Calculated properties

crystal	functional	remark	barrier height from the adsorbed reactant to the transition state [eV]
(CH3)3CNH(ads) → (CH3)3CN(ads) + H(ads) on the Mo(321) surface	optB88-vdW//rev-vdW-DF2	the same calculation in rev-vdW-DF2 missed its lab check	0.93
CHCC(ads) → CH(ads) + C2(ads) on Ru(10-15)	optB88-vdW//rev-vdW-DF2	the same calculation in rev-vdW-DF2 missed its lab check	1.13